First-principles data

[Boltzmann equation in r2SCAN+rVV10] CsAsTe (P-421c), temperature: 600: mean width of the phonons, as a share of their frequency, at 600 K by the Boltzmann equation in r2SCAN = 19.11 %
[Boltzmann equation in r2SCAN] Y3Al3Cr2O12 (Ia-3d), temperature: 600: mean width of the phonons, as a share of their frequency, at 600 K by the Boltzmann equation in r2SCAN = 2.50 %
[Boltzmann equation in r2SCAN] Cs2Cr3Te4 (C2/c), temperature: 600: mean width of the phonons, as a share of their frequency, at 600 K by the Boltzmann equation in r2SCAN = 7.34 %